Relaxed structures from a DFT study of B on N's site at the perfect screw dislocation in BN (F-43m)

They can include metastable forms and reference structures, such as a clean host or a free molecule. Learned potentials proposed many of the starting structures, and made any amorphous part.

The defect in the perfect supercell (B289N287, charge +2), relaxed in r2SCAN:
576
Lattice="13.2641 -12.5055 0 13.2641 12.5055 0 0 0 10.2107" pbc="T T T"
N 13.269 -10.941 0.002
B 14.748 -10.418 0.002
N 10.319 -8.859 0.002
N 14.743 -8.858 0
B 11.795 -8.335 0.002
B 16.217 -8.339 0
N 7.369 -6.775 0.001
N 11.794 -6.776 0.001
N 16.217 -6.774 -0.001
B 8.844 -6.253 0.001
B 13.268 -6.253 0.001
B 17.686 -6.258 0.001
N 8.845 -4.693 0.001
N 13.268 -4.691 0
N 17.69 -4.687 -0.001
B 5.897 -4.17 0.001
B 10.319 -4.171 0.001
B 14.738 -4.168 0.001
B 19.154 -4.172 0.008
N 5.897 -2.608 0.001
N 10.319 -2.609 0
N 14.739 -2.604 0
N 19.133 -2.592 0.014
B 2.957 -2.084 0.001
B 7.372 -2.089 0
B 11.79 -2.087 0
B 16.202 -2.078 0.004
N 2.952 -0.521 0.001
N 7.371 -0.526 0
N 11.79 -0.524 0
N 16.207 -0.517 0.003
N 20.607 -0.459 0.042
N 25.059 -0.518 0.002
B 0.022 0.01 0.004
B 4.428 -0.003 0.001
B 8.844 -0.008 0
B 13.26 -0.001 0.001
B 17.669 0.014 0.01
B 22.1 0.022 0.027
N 4.425 1.56 0
N 8.844 1.557 -0.001
N 13.262 1.562 0
N 17.68 1.569 0.004
N 22.107 1.567 0.005
B 5.899 2.075 0
B 10.317 2.074 -0.001
B 14.732 2.087 0.001
B 19.149 2.1 0.008
B 23.584 2.093 0.007
N 14.734 3.649 0.001
N 19.156 3.652 0.002
B 11.79 4.16 -0.001
B 16.207 4.172 0.001
B 20.631 4.174 0.003
N 16.209 5.734 0.001
B 13.266 6.249 -0.001
B 17.684 6.255 0.001
N 8.853 7.802 0.002
N 13.262 7.817 -0.001
N 17.685 7.816 0.001
B 14.743 8.336 0.001
N 14.74 9.902 0.001
B 11.844 10.44 0.004
B 20.568 -1.956 0.105
B 12.534 -10.416 1.28
N 12.531 -8.858 1.278
N 16.953 -8.859 1.276
B 9.581 -8.332 1.279
B 14.006 -8.336 1.277
N 9.582 -6.775 1.278
N 14.006 -6.774 1.276
N 18.426 -6.774 1.274
B 6.632 -6.251 1.278
B 11.056 -6.253 1.277
B 15.477 -6.254 1.277
N 6.633 -4.691 1.277
N 11.057 -4.692 1.277
N 15.478 -4.689 1.276
N 19.897 -4.685 1.273
B 8.108 -4.171 1.277
B 12.528 -4.17 1.277
B 16.944 -4.168 1.279
B 21.361 -4.172 1.282
N 3.686 -2.605 1.277
N 8.108 -2.609 1.277
N 12.529 -2.607 1.276
N 16.942 -2.6 1.281
N 21.368 -2.592 1.306
B 5.163 -2.087 1.277
B 9.581 -2.089 1.276
B 13.996 -2.083 1.277
B 18.395 -2.065 1.302
B 22.836 -2.065 1.298
N 0.741 -0.519 1.278
N 5.161 -0.524 1.277
N 9.581 -0.526 1.276
N 13.999 -0.521 1.277
N 18.41 -0.507 1.288
N 22.84 -0.514 1.283
B 2.221 0.002 1.278
B 6.636 -0.006 1.276
B 11.053 -0.006 1.276
B 15.465 0.005 1.279
B 19.872 0.048 1.306
B 24.322 0.012 1.287
N 2.215 1.563 1.277
N 6.634 1.558 1.276
N 11.053 1.559 1.276
N 15.47 1.566 1.278
N 19.885 1.587 1.292
N 24.319 1.565 1.279
B 3.691 2.082 1.277
B 8.107 2.074 1.276
B 12.524 2.081 1.276
B 16.939 2.093 1.28
B 21.365 2.099 1.286
N 8.107 3.641 1.275
N 12.525 3.646 1.276
N 16.944 3.652 1.278
N 21.369 3.651 1.28
B 5.161 4.162 1.276
B 9.58 4.153 1.275
B 13.998 4.168 1.276
B 18.417 4.177 1.279
N 9.579 5.727 1.274
N 13.998 5.733 1.276
N 18.42 5.734 1.278
B 6.631 6.244 1.276
B 11.055 6.245 1.274
B 15.474 6.254 1.277
N 11.051 7.819 1.272
N 15.473 7.818 1.277
B 12.531 8.334 1.275
B 16.951 8.337 1.277
N 12.523 9.903 1.275
B 14.015 10.427 1.278
N 7.369 5.731 2.549
N 8.839 7.819 2.549
N 13.267 -10.941 2.554
B 14.744 -10.42 2.554
N 10.318 -8.858 2.555
N 14.742 -8.858 2.553
B 11.794 -8.335 2.554
B 16.215 -8.339 2.553
N 7.369 -6.773 2.555
N 11.794 -6.775 2.554
N 16.216 -6.774 2.552
B 8.844 -6.252 2.554
B 13.267 -6.253 2.553
B 17.685 -6.256 2.552
N 8.845 -4.692 2.554
N 13.267 -4.691 2.553
N 17.687 -4.687 2.552
B 5.897 -4.169 2.554
B 10.318 -4.171 2.553
B 14.736 -4.169 2.553
B 19.152 -4.168 2.554
N 5.897 -2.608 2.553
N 10.319 -2.609 2.553
N 14.736 -2.604 2.554
N 19.151 -2.596 2.56
N 23.576 -2.599 2.554
B 2.953 -2.083 2.554
B 7.372 -2.089 2.553
B 11.79 -2.087 2.553
B 16.198 -2.078 2.557
B 20.612 -2.064 2.576
N 2.95 -0.521 2.553
N 7.371 -0.525 2.553
N 11.79 -0.524 2.553
N 16.204 -0.516 2.556
N 20.623 -0.507 2.566
N 25.054 -0.517 2.555
B 0.007 0.006 2.556
B 4.427 -0.002 2.553
B 8.844 -0.007 2.552
B 13.259 -0.001 2.553
B 17.667 0.015 2.559
B 22.102 0.016 2.564
N 4.425 1.561 2.553
N 8.844 1.558 2.552
N 13.261 1.563 2.553
N 17.677 1.572 2.558
N 22.104 1.568 2.558
B 5.899 2.078 2.552
B 10.317 2.076 2.551
B 14.731 2.087 2.553
B 19.147 2.105 2.561
B 23.582 2.092 2.557
N 5.898 3.645 2.551
N 10.316 3.643 2.55
N 14.734 3.65 2.553
N 19.154 3.656 2.559
B 7.37 4.159 2.551
B 11.789 4.164 2.551
B 16.207 4.173 2.554
B 20.631 4.176 2.556
N 11.787 5.733 2.55
N 16.209 5.734 2.554
B 8.841 6.245 2.55
B 13.264 6.252 2.552
B 17.684 6.256 2.554
N 13.26 7.819 2.551
N 17.685 7.817 2.554
B 10.315 8.337 2.552
B 14.74 8.338 2.553
N 14.736 9.902 2.553
B 11.792 10.429 2.557
B 12.533 -10.417 3.831
N 12.531 -8.858 3.83
N 16.952 -8.859 3.829
B 9.581 -8.333 3.831
B 14.005 -8.336 3.829
N 9.582 -6.775 3.831
N 14.005 -6.774 3.829
N 18.424 -6.775 3.827
B 6.632 -6.251 3.831
B 11.056 -6.253 3.83
B 15.476 -6.254 3.829
N 6.633 -4.691 3.83
N 11.056 -4.692 3.83
N 15.477 -4.689 3.829
N 19.894 -4.687 3.827
B 8.108 -4.171 3.83
B 12.528 -4.17 3.829
B 16.943 -4.169 3.828
B 21.364 -4.173 3.827
N 3.685 -2.605 3.829
N 8.108 -2.609 3.829
N 12.528 -2.608 3.83
N 16.944 -2.601 3.831
N 21.364 -2.6 3.837
B 5.162 -2.086 3.829
B 9.581 -2.089 3.829
B 13.996 -2.083 3.829
B 18.403 -2.074 3.825
B 22.843 -2.075 3.834
N 0.738 -0.519 3.83
N 5.161 -0.524 3.829
N 9.581 -0.526 3.829
N 13.998 -0.521 3.83
N 18.414 -0.513 3.833
N 22.84 -0.516 3.834
B 2.217 0.001 3.83
B 6.635 -0.006 3.829
B 11.053 -0.006 3.828
B 15.463 0.006 3.83
B 19.881 0.02 3.829
B 24.321 0.009 3.832
N 2.214 1.563 3.829
N 6.634 1.559 3.828
N 11.053 1.558 3.827
N 15.469 1.567 3.831
N 19.889 1.572 3.835
N 24.318 1.565 3.832
B 3.689 2.082 3.829
B 8.107 2.075 3.827
B 12.524 2.081 3.828
B 16.937 2.094 3.831
B 21.366 2.095 3.833
N 8.107 3.643 3.826
N 12.525 3.647 3.827
N 21.369 3.649 3.832
N 16.943 3.652 3.832
B 5.16 4.162 3.828
B 9.58 4.158 3.825
B 13.998 4.169 3.829
B 18.416 4.177 3.832
N 9.578 5.73 3.823
N 13.998 5.734 3.828
N 18.42 5.734 3.832
B 6.63 6.245 3.826
B 11.053 6.249 3.826
B 15.474 6.255 3.829
N 11.049 7.82 3.827
N 15.472 7.818 3.829
B 12.528 8.338 3.828
B 16.95 8.338 3.83
N 12.523 9.904 3.83
B 14.005 10.425 3.83
N 13.267 -10.942 5.107
B 14.744 -10.42 5.105
N 10.318 -8.859 5.107
N 14.742 -8.859 5.106
B 11.794 -8.335 5.106
B 16.215 -8.34 5.105
N 7.369 -6.775 5.108
N 11.794 -6.776 5.106
N 16.215 -6.774 5.105
B 8.844 -6.253 5.107
B 13.267 -6.253 5.106
B 17.685 -6.259 5.103
N 8.845 -4.693 5.106
N 13.268 -4.691 5.106
N 17.687 -4.689 5.104
B 5.897 -4.17 5.106
B 10.318 -4.171 5.106
B 14.737 -4.169 5.105
B 19.152 -4.177 5.099
N 5.896 -2.608 5.106
N 10.318 -2.609 5.106
N 14.738 -2.604 5.107
N 19.154 -2.6 5.106
N 23.575 -2.601 5.112
B 2.953 -2.083 5.105
B 7.372 -2.089 5.105
B 11.79 -2.087 5.106
B 16.199 -2.078 5.101
B 20.609 -2.068 5.072
N 2.95 -0.521 5.106
N 7.371 -0.526 5.105
N 11.79 -0.524 5.105
N 16.206 -0.517 5.107
N 20.626 -0.516 5.109
N 25.054 -0.518 5.108
B 0.008 0.005 5.105
B 4.427 -0.003 5.105
B 8.844 -0.007 5.104
B 13.259 -0.001 5.106
B 17.666 0.014 5.099
B 22.107 0.013 5.103
N 4.425 1.561 5.105
N 8.844 1.557 5.103
N 13.261 1.563 5.105
N 17.679 1.569 5.108
N 22.105 1.565 5.109
B 5.898 2.077 5.104
B 10.317 2.074 5.102
B 14.731 2.087 5.106
B 19.148 2.097 5.104
B 23.584 2.091 5.106
N 5.897 3.643 5.104
N 10.318 3.638 5.099
N 14.734 3.649 5.106
N 19.156 3.65 5.109
B 7.37 4.157 5.102
B 11.79 4.162 5.102
B 16.206 4.173 5.107
B 20.631 4.173 5.108
N 7.37 5.727 5.101
N 11.789 5.731 5.101
N 16.208 5.734 5.106
B 8.843 6.238 5.097
B 13.264 6.251 5.103
B 17.684 6.256 5.107
N 8.84 7.815 5.1
N 13.262 7.819 5.104
N 17.684 7.816 5.106
B 10.316 8.334 5.103
B 14.74 8.338 5.105
N 14.737 9.902 5.106
B 11.794 10.427 5.104
B 18.389 -2.064 6.344
B 12.535 -10.416 6.381
N 12.531 -8.859 6.383
N 16.952 -8.86 6.381
B 9.581 -8.335 6.383
B 14.006 -8.336 6.382
N 9.581 -6.777 6.383
N 14.006 -6.774 6.382
N 18.425 -6.777 6.379
B 6.632 -6.252 6.383
B 11.056 -6.254 6.383
B 15.477 -6.255 6.381
N 6.633 -4.692 6.383
N 11.056 -4.693 6.383
N 15.479 -4.689 6.382
N 19.897 -4.694 6.378
B 8.108 -4.171 6.383
B 12.529 -4.17 6.382
B 16.946 -4.172 6.379
B 21.365 -4.198 6.368
N 3.686 -2.606 6.382
N 8.108 -2.61 6.382
N 12.529 -2.607 6.382
N 16.951 -2.602 6.384
N 21.369 -2.608 6.397
B 5.163 -2.087 6.382
B 9.581 -2.089 6.382
B 13.997 -2.083 6.383
B 22.848 -2.068 6.375
N 0.741 -0.519 6.383
N 5.161 -0.524 6.382
N 9.581 -0.526 6.381
N 13.999 -0.521 6.383
N 18.417 -0.516 6.383
N 22.843 -0.519 6.385
B 2.221 0.002 6.381
B 6.635 -0.007 6.381
B 11.053 -0.006 6.381
B 15.465 0.005 6.383
B 19.867 0.028 6.351
B 24.326 0.01 6.377
N 2.215 1.563 6.382
N 6.634 1.557 6.38
N 11.053 1.558 6.38
N 15.47 1.566 6.383
N 19.892 1.565 6.387
N 24.319 1.563 6.384
B 3.69 2.081 6.381
B 8.107 2.072 6.379
B 12.524 2.08 6.381
B 16.939 2.092 6.384
B 21.369 2.091 6.383
N 8.107 3.637 6.377
N 12.525 3.646 6.38
N 21.369 3.645 6.385
N 16.944 3.65 6.384
B 9.584 4.147 6.372
B 5.16 4.159 6.379
B 13.998 4.168 6.381
B 18.417 4.174 6.384
N 9.585 5.709 6.367
N 13.998 5.733 6.381
N 18.42 5.732 6.383
B 6.63 6.234 6.375
B 11.057 6.239 6.375
B 15.474 6.254 6.382
N 11.055 7.815 6.379
N 15.473 7.818 6.382
B 12.534 8.332 6.38
B 16.951 8.337 6.382
N 12.527 9.902 6.383
B 14.015 10.425 6.381
B 20.516 -1.997 7.452
B 19.157 -4.192 7.647
B 22.113 0.008 7.648
B 8.856 6.2 7.632
N 8.863 7.754 7.619
N 13.269 -10.941 7.659
B 14.748 -10.419 7.658
N 10.318 -8.862 7.66
N 14.743 -8.858 7.658
B 11.795 -8.336 7.659
B 16.216 -8.34 7.657
N 7.369 -6.776 7.66
N 11.794 -6.776 7.659
N 16.217 -6.774 7.657
B 8.844 -6.253 7.659
B 13.268 -6.253 7.658
B 17.686 -6.261 7.655
N 8.845 -4.693 7.659
N 13.269 -4.691 7.659
N 17.691 -4.688 7.656
B 5.897 -4.17 7.659
B 10.318 -4.171 7.659
B 14.738 -4.168 7.658
N 5.897 -2.608 7.659
N 10.319 -2.61 7.658
N 14.741 -2.604 7.659
N 19.176 -2.608 7.678
N 23.568 -2.609 7.664
B 2.957 -2.084 7.658
B 7.372 -2.089 7.658
B 11.79 -2.087 7.658
B 16.204 -2.078 7.661
N 2.951 -0.521 7.659
N 7.371 -0.526 7.658
N 11.79 -0.524 7.658
N 16.209 -0.517 7.66
N 20.634 -0.53 7.675
N 25.059 -0.519 7.661
B 0.021 0.009 7.657
B 4.428 -0.003 7.658
B 8.844 -0.008 7.657
B 13.26 -0.001 7.659
B 17.67 0.012 7.663
N 4.425 1.56 7.658
N 8.844 1.556 7.657
N 13.262 1.562 7.658
N 17.68 1.566 7.661
N 22.105 1.557 7.662
B 5.898 2.074 7.657
B 10.317 2.073 7.656
B 14.732 2.086 7.659
B 19.149 2.095 7.663
B 23.584 2.089 7.657
N 5.897 3.64 7.656
N 10.317 3.638 7.654
N 14.734 3.649 7.658
N 19.156 3.648 7.66
B 7.37 4.147 7.653
B 11.79 4.159 7.656
B 16.207 4.172 7.659
B 20.631 4.172 7.66
N 7.371 5.716 7.651
N 11.789 5.728 7.655
N 16.209 5.733 7.659
B 13.266 6.248 7.657
B 17.684 6.255 7.659
N 13.263 7.817 7.658
N 17.685 7.816 7.659
B 10.33 8.307 7.653
B 14.743 8.336 7.658
N 14.74 9.902 7.659
B 11.841 10.435 7.653
B 12.542 -10.414 8.936
N 12.531 -8.859 8.936
N 16.953 -8.86 8.934
B 9.581 -8.335 8.937
B 14.008 -8.336 8.935
N 9.582 -6.777 8.936
N 14.006 -6.774 8.935
N 18.425 -6.779 8.932
B 6.632 -6.252 8.936
B 11.056 -6.254 8.935
B 15.478 -6.254 8.934
N 6.633 -4.692 8.935
N 11.057 -4.693 8.935
N 15.481 -4.688 8.934
N 19.888 -4.705 8.925
B 21.411 -4.327 8.859
B 8.108 -4.171 8.935
B 12.529 -4.17 8.935
B 16.948 -4.168 8.935
N 3.686 -2.606 8.935
N 8.108 -2.61 8.935
N 12.529 -2.608 8.934
N 16.95 -2.6 8.935
B 5.163 -2.087 8.935
B 9.581 -2.089 8.934
B 13.998 -2.083 8.935
B 23.08 -1.998 8.929
N 0.743 -0.519 8.936
N 5.161 -0.524 8.935
N 9.581 -0.526 8.934
N 14 -0.521 8.935
N 18.417 -0.513 8.94
N 22.83 -0.531 8.94
B 2.224 0.002 8.935
B 6.636 -0.007 8.934
B 11.053 -0.006 8.934
B 15.466 0.005 8.937
B 24.364 0.026 8.938
N 2.216 1.563 8.935
N 6.634 1.557 8.934
N 11.053 1.558 8.934
N 15.471 1.566 8.936
N 19.891 1.568 8.937
N 24.32 1.563 8.937
B 3.691 2.081 8.934
B 8.108 2.071 8.933
B 12.525 2.08 8.934
B 16.939 2.092 8.938
B 21.367 2.091 8.939
N 8.107 3.638 8.932
N 12.525 3.645 8.934
N 21.37 3.645 8.937
N 16.945 3.65 8.936
B 9.583 4.147 8.931
B 5.16 4.155 8.933
B 13.999 4.167 8.934
B 18.418 4.174 8.937
N 9.582 5.716 8.929
N 13.998 5.732 8.934
N 18.42 5.733 8.936
B 6.632 6.211 8.929
B 11.058 6.236 8.932
B 15.475 6.253 8.935
N 11.054 7.812 8.931
N 15.474 7.817 8.935
B 12.537 8.329 8.934
B 16.952 8.337 8.935
N 12.531 9.904 8.935
B 14.023 10.426 8.935
B 18.403 -2.065 8.951
B 19.872 0.022 8.955
B 21.265 -2.754 9.127
N 23.553 -2.608 10.205
N 5.898 3.642 10.209
N 10.317 3.64 10.209
B 7.37 4.149 10.21
N 7.371 5.723 10.207
N 11.789 5.729 10.209
B 8.845 6.211 10.207
B 10.326 8.314 10.206
